| crystal | space group | system | theory | result |
|---|---|---|---|---|
| Sr2VO4F | No. 14 | - | r2SCAN+rVV10 | volumetric mass density 4.36 g cm⁻³; E_hull (compound itself excluded from the hull) 12 meV atom⁻¹; atomization energy per atom 6.02 eV/atom |
| ScAlSiO5 | No. 2 | - | DFT-r2SCAN | volumetric mass density 3.59 g cm⁻³; E_hull (compound itself excluded from the hull) 49 meV atom⁻¹; atomization energy per atom 6.66 eV/atom |
| CsZnSb | No. 194 | - | r2SCAN+rVV10 | volumetric mass density 4.97 g cm⁻³; E_hull (compound itself excluded from the hull) -80 meV atom⁻¹; atomization energy per atom 2.26 eV/atom |
| BiGa2O5 | No. 14 | - | r2SCAN+rVV10 | average volume per atom 11.3 A^3/atom |
| CaB2SeO6 | No. 14 | no spin | DFT-r2SCAN | enthalpy of formation -2.29 eV/atom |
| B20 iron germanide | - | - | DFT-PBEsol | enthalpy of formation -0.18 eV/atom |
| Fe5O8 | No. 12 | - | r2SCAN+U | volumetric mass density 4.74 g cm⁻³; E_hull (compound itself excluded from the hull) 116 meV atom⁻¹ |
| Bi6IrO12 | No. 146 | - | DFT-r2SCAN | average volume per atom 16.9 A^3/atom |